monoclinic Rb2GdGaSi4O12 in C2/c, No. 15 by r²SCAN => mean Bader basin volume V_Bader of Rb 26.9 Å³, mean Bader basin volume V_Bader of Gd 14.8 Å³, mean Bader basin volume V_Bader of Ga 8.6 Å³, mean Bader basin volume V_Bader of Si 2.8 Å³, mean Bader basin volume V_Bader of O 17.5 Å³
orthorhombic Ce3Sn5 in Cmcm, No. 63 by r²SCAN => mean Bader basin volume V_Bader of Ce 23.8 Å³, mean Bader basin volume V_Bader of Sn 31.0 Å³
tetragonal YSc2GaO in P4/mmm, No. 123 by r²SCAN => mean Bader basin volume V_Bader of Y 16.3 Å³, mean Bader basin volume V_Bader of Sc 13.1 Å³, mean Bader basin volume V_Bader of Ga 34.6 Å³, mean Bader basin volume V_Bader of O 12.0 Å³
triclinic MoTe4Br in P-1, No. 2 by r2SCAN+rVV10 => mean Bader basin volume V_Bader of Mo 15.1 Å³, mean Bader basin volume V_Bader of Te 33.4 Å³, mean Bader basin volume V_Bader of Br 34.6 Å³
Ba2SiPo2S2 in P21/m by r2SCAN+rVV10 => mean Bader basin volume V_Bader of Ba 27.6 Å³, mean Bader basin volume V_Bader of Si 11.9 Å³, mean Bader basin volume V_Bader of Po 48.8 Å³, mean Bader basin volume V_Bader of S 30.8 Å³
orthorhombic CHAgO2 in Pccn, No. 56 by r2SCAN+rVV10 => mean Bader basin volume V_Bader of Ag 18.8 Å³, mean Bader basin volume V_Bader of H 5.3 Å³, mean Bader basin volume V_Bader of C 5.5 Å³, mean Bader basin volume V_Bader of O 13.6 Å³
triclinic C24H38N4NiO4P2S4 in P-1, No. 2 by r2SCAN+rVV10 => mean Bader basin volume V_Bader of N 13.8 Å³, mean Bader basin volume V_Bader of H 6.9 Å³, mean Bader basin volume V_Bader of Ni 10.1 Å³, mean Bader basin volume V_Bader of C 9.9 Å³, mean Bader basin volume V_Bader of P 5.7 Å³, mean Bader basin volume V_Bader of O 14.4 Å³
Mn3O4 in Pbcm by r2SCAN+U => mean Bader basin volume V_Bader of Mn 8.5 Å³, mean Bader basin volume V_Bader of O 11.5 Å³
CrB in Pnma by r²SCAN => mean Bader basin volume V_Bader of Cr 8.8 Å³, mean Bader basin volume V_Bader of B 8.1 Å³
cubic CaLaAuGe in F-43m, No. 216 by r²SCAN => mean Bader basin volume V_Bader of Ca 14.2 Å³, mean Bader basin volume V_Bader of La 22.9 Å³, mean Bader basin volume V_Bader of Au 31.7 Å³, mean Bader basin volume V_Bader of Ge 32.8 Å³
tetragonal La2Ir3AgSb4 in P-4m2, No. 115 by r²SCAN => mean Bader basin volume V_Bader of La 22.7 Å³, mean Bader basin volume V_Bader of Ir 24.5 Å³, mean Bader basin volume V_Bader of Ag 19.4 Å³, mean Bader basin volume V_Bader of Sb 21.8 Å³
orthorhombic Y5MgAg6 in Immm, No. 71 by r²SCAN => mean Bader basin volume V_Bader of Y 16.9 Å³, mean Bader basin volume V_Bader of Mg 7.9 Å³, mean Bader basin volume V_Bader of Ag 30.6 Å³